First-principles data

At the rVV10 level, orthorhombic cadmium tin selenide CdSn5Se6 (space group Pmm2, orthorhombic) shows a heat of formation of -0.47 eV atom⁻¹.